Calculations on HfGeSn2O8 (space group Pmm2) with r²SCAN+rVV10 yield a volume per atom of 10.9 Å³/atom. Calculations on Zr2SSe3 (space group P-3m1) (P-3m1-type order, 12% pairs of dissimilar atoms) with MACE-MPA-0 (machine-learned potential) (remark: doubtful: it includes the strain energy of another functional's geometry) yield an energy relative to the P3m1 ordering of 9.775 meV atom⁻¹. With DFT (PBEsol), we obtain for ScBi2AlO6 (space group R-3) a bulk modulus B of 127 GPa. With TPSS, we obtain for ReIrCu2N6 (space group R-3) (external pressure of 4 GPa) a N(E) within ~0.2 eV of EF of 0.582 states/eV per atom. With DFT (PBE), we obtain for Re3CuZn4 (space group Im-3m) a formation energy from the elements of 0.46 eV per atom. Calculations on Al2SeS (space group Pmn2_1) (-1% axial strain in the [001] direction) with DFT (PBE) yield a strain energy of 0.313 meV atom⁻¹ and a tension-positive uniaxial stress of -0.381 GPa. Calculations on an atomically thin sheet of LiGaSSe with r²SCAN+D3(BJ) (remark: doubtful: the cell's symmetry or starting geometry may have kept it from a lower structure) yield a work function φ of 6.68 eV. With SevenNet-l3i5 (machine-learned potential), we obtain for Co2GeSi (space group P21) a formation energy from the elements of -0.42 eV per atom. With DFT (PBEsol), we obtain for H2TaNbO6 (space group R3) a volume per atom of 8.9 Å³/atom. With PBE0@PBE, we obtain for MgAl2S2Se2 (space group C2) (on the lattice of MgGa2S2Se2) a theoretical min. direct gap of 4.626 eV. Calculations on LiBiZr2Se6 (space group Pmm2) (external pressure of 1.5 GPa) with DFT (LDA) yield a volume per atom of 26.9 Å³/atom. Calculations on RuAu4 (space group R-3m) (biaxially strained by -0.75% in the (0001) plane) with DFT (r2SCAN) yield a N(E) within ~0.2 eV of EF of 0.481 states/eV per atom, a near-EF spin polarization of -22.34 % and a maximum site-projected spin moment of 1.476 Bohr magnetons.